Computed values

formula, space group, system, method, strain energy E_s [meV/atom], average in-plane stress (tensile positive) [GPa]
ordered Ba0.5Sr0.5TiO3, R3m, (0001) plane strained biaxially by -2.4%, MACE-MPA-0 (machine-learned potential), 15.88, -8.616
ZnGaAlO4, Imma, (001) plane strained biaxially by +0.5%, PBEsol, 0.327, 1.247
Ag3Cu2NiSn2, Pm, (001) plane strained biaxially by +1.5%, PET-OMat-S (machine-learned potential), 2.196, 1.430
t-zirconia, -, (110) plane strained biaxially by +3%, PBE, 19.60, 8.753